First-principles data

bare TiN(100) surface, tricarbonyl(trimethylenemethane)ruthenium adsorbed on a full inhibitor layer of butylsilane (bound by SiH3(nBu) → SiC4H11* + ½ H2; 5.6 per nm²), less one molecule per cell,, in-plane cell area 1.78 nm², pressure of the gas 10 Pa; transition-state theory on r2SCAN+rVV10 (remark: not checked against measurements; with estimated vibrations); log10 of the equilibrium fractional coverage by the intact molecule, ignoring reactions (250 °C): -9.4
clean (010) surface of orthorhombic NiSi (Pnma, b < a and b < c), MoCl5 adsorbed on a full inhibitor layer of (dimethylamino)trimethylsilane (bound by SiMe3(NMe2) → SiC5H14N* + ½ H2; 0.9 per nm²), in-plane cell area 1.13 nm², pressure of the gas 10 Pa; transition-state theory on rev-vdW-DF2//r2SCAN+rVV10 (remark: not checked against measurements; the slab has a lower form; with estimated vibrations); log10 of the equilibrium fractional coverage by the intact molecule, ignoring reactions (400 °C): 0.0
amorphous Al2O3 with 7.2 OH per nm², MoCl5 adsorbed on a full inhibitor layer of benzoic acid (bound by PhCOOH + OH* → C7H5O2* + H2O; 4.5 per nm²), 1.11 nm² cell, gas at 10 Pa; transition-state theory on optB88-vdW//r2SCAN+rVV10 (remark: not checked against measurements; one patch of a glass that a learned potential made; the slab has a lower form; with estimated vibrations); log10 of the equilibrium fractional coverage by the intact molecule, ignoring reactions (400 °C): -8.4
clean Pt(111) surface, MoO2Cl2 adsorbed on a full inhibitor layer of pyridine (bound by pyridine → C5H4N* + ½ H2; 4.2 per nm²), in-plane cell area 1.67 nm², pressure of the gas 10 Pa; transition-state theory on optB88-vdW//r2SCAN+rVV10 (remark: not checked against measurements; the adsorbed precursor is ionized, so this holds only at about one per cell; with estimated vibrations); log10 of the equilibrium fractional coverage by the intact molecule, ignoring reactions (400 °C): -5.5
amorphous HfO2 film surface with an areal OH density of 6.7/nm², trichloro(cyclopentadienyl)hafnium adsorbed on a full inhibitor layer of acetylacetone (enol) (bound by Hacac + OH* → C5H7O2* + H2O; 3.3 per nm²), less one molecule per cell,, in-plane cell area 1.19 nm², pressure of the gas 10 Pa; transition-state theory on ωB97M-V//r2SCAN+rVV10 (remark: not checked against measurements; one patch of a glass that a learned potential made; with estimated vibrations); log10 of the equilibrium fractional coverage by the intact molecule, ignoring reactions (250 °C): -9.1
α-cristobalite SiO2(101) (Si-H coverage 4.9 nm⁻²), tetrakis(ethylmethylamido)hafnium adsorbed, in-plane cell area 1.63 nm², pressure of the gas 10 Pa; transition-state theory on HSE06-D3(BJ)//r2SCAN+rVV10 (remark: not checked against measurements); log10 of the equilibrium fractional coverage by the intact molecule, ignoring reactions (250 °C): -7.5
clean Ru(0001) surface, H2 adsorbed on a full inhibitor layer of pivalic acid (bound by tBuCOOH → C5H9O2* + ½ H2; 3.8 per nm²), in-plane cell area 1.57 nm², pressure of the gas 10 Pa; transition-state theory on r2SCAN+rVV10 (remark: this method missed its lab check on layers' densities and losses; a bond of the adsorbed molecule is much longer than in the gas); log10 of the equilibrium fractional coverage by the intact molecule, ignoring reactions (250 °C): -4.2
GaN(0001), with OH on three in four of the top Ga atoms and H2O on the rest, MoF6 adsorbed, 1.05 nm² cell, gas at 10 Pa; transition-state theory on HSE06-D3(BJ)//r2SCAN+rVV10 (remark: not checked against measurements; includes a surface proton's move; the polar slab has an unscreened field; the slab has a lower form); log10 of the equilibrium fractional coverage by the intact molecule, ignoring reactions (250 °C): -0.1